{"formula": "FeTa3", "sg": "Pm-3n", "xc": "AM05", "density of states within about 0.4 eV of the Fermi energy [states/eV per atom]": 0.763}
{"formula": "Hf4TiS10", "sg": "P-3m1", "case": "Sb substituting for Ti, 1 in 4", "xc": "SevenNet-l3i5+D3(BJ) (machine-learned potential)", "substitution energy [eV]": 3.07}
{"formula": "MgSe2Zn", "sg": "Pm", "xc": "MN12-SX", "computed band gap E_g [eV]": 2.92}
{"formula": "T′-CuLa2O4", "xc": "PBEsol", "density of states within about 0.4 eV of the Fermi energy [states/eV per atom]": 0.279}
{"formula": "AlNb2Ta", "sg": "P4/mmm", "case": "(110) surface, 9.5-Å-thick slab", "xc": "r2SCAN", "work function [eV]": 4.80}
{"formula": "SrMgAu5", "sg": "I-4m2", "case": "(100) surface, 14.3 Å film", "xc": "mBEEF", "remark": "doubtful: it includes the strain energy of another functional's geometry", "surface energy γ [J m-2]": 0.81}
{"formula": "AlPSSi", "sg": "P3m1", "xc": "HLE16", "m_e* [m_e]": 0.50}
{"formula": "Ba2Pd4S7Sb", "sg": "P1", "case": "pair arrangement: intermediate", "xc": "r2SCAN", "remark": "doubtful: the reference from which the result counts may be unsound", "pair interaction energy E_int (negative values indicate attraction) [eV]": -0.626}